Computed values

When the band of the O-H stretch of weakly hydrogen-bonded OH bonded to Si (2 modes per cell) at the reacting site after the step O-SiMe3* + HfCl4 → O-HfCl3* + SiMe3Cl (earlier: SiMe3(NMe2) binds at O-H and loses NMe2 as HNMe2) on hydroxylated (101) face of α-cristobalite SiO2 with 4.9 OH nm⁻² present as single silanols (1.6 nm² cell) is calculated with DFT (PBEsol) (remark: the product may have lower forms), the mean bond distance of the stretching bonds is 0.978 Å.

We ran r²SCAN+rVV10 on the band of the Hf-O stretch of OH bonded to Hf (3 modes per cell) on OH-covered monoclinic HfO2(-111) (2.3 terminal OH nm⁻², 2.3 bridging OH nm⁻²) (1.3 nm² cell) and found that its mean bond distance of the stretching bonds is 2.036 Å and its axial component of the bond's Cartesian interatomic force constant is 12.6 eV/Å².

When the band of the Ge-H stretch of GeH bonded to Ge and two Si (one mode per cell) at the reacting site after the step SiH3CH3(g) → SiH2CH3* + H* (at two bonded surface atoms (bare Ge and bare Ge)) on (110)-oriented silicon with hydrogen surface termination outside the reaction site (1.3 nm² cell) is calculated with r²SCAN+rVV10 (remark: the product may have lower forms), the mean bond distance of the stretching bonds is 1.544 Å and the axial component of the bond's Cartesian interatomic force constant is 14.6 eV/Å².